Calculated properties

When N atoms randomly occupying interstitial sites in Co [P6$_3$/mmc, No. 194] (6.2 per 100 host sites, ferromagnetic initial configuration) is calculated with LDA on PBEsol geometries, the density of states at the Fermi level is 0.94 states/(eV atom).
When random vacancies on the Si sublattice of titanium silicide TiSi$_2$ [Cmcm, No. 63] (Si-site fraction 5%, overall site fraction 3.0/100) is calculated with DFT (PBEsol), the density of states at the Fermi level is 0.33 states/(eV atom).
When an isolated 2.35 nm thick (110) slab of Nb [Im$\bar{3}$m, No. 229] (10-atomic-layer-thick film) is calculated with PBEsol + non-self-consistent spin-orbit coupling on rescaled r²SCAN geometries, the density of states at the Fermi level is 1.41 states/(eV atom).
We ran LDA on PBEsol geometries on C atoms randomly occupying interstitial sites in Ru [P6$_3$/mmc, No. 194] (concentration of 6.2 per 100 host sites) and found that its density of states at the Fermi level is 0.77 states/(eV atom).
We ran LDA on PBEsol geometries on randomly distributed substitutional Cu on Al sites in Ir-Al compound IrAl [Pm$\bar{3}$m, No. 221] (Al-site fraction 6%, overall site fraction 2.8/100) and found that its density of states at the Fermi level is 0.17 states/(eV atom).
We ran r²SCAN on PBEsol geometries on randomly distributed substitutional B on N sites in tantalum nitride Ta$_2$N [P$\bar{3}$m1, No. 164] (N-site fraction 9%, overall site fraction 3.0/100) and found that its density of states at the Fermi level is 0.37 states/(eV atom).
When amorphous Ru45Ta30C25 (melt-quenched) is calculated with r²SCAN on PBEsol geometries (remark: a learned potential made the glass), the density of states at the Fermi level is 0.54 states/(eV atom).
When an isolated 3.1 nm thick (111) slab of Cu [Fm$\bar{3}$m, No. 225] (15-atomic-layer-thick film) is calculated with RPBE on rescaled r²SCAN geometries, the density of states at the Fermi level is 0.316 states/(eV atom).